Computed values

Compound, Functional, Closest C(ads)–Ta(surf) contact [Å], Closest H(ads)–Ta(surf) contact [Å], Adsorbate C–C bond length [Å]
adsorbed CH3CH(CH3)CH3 on ε-TaN(10-11) (N termination), rev-vdW-DF2, 2.67, 2.22, 1.53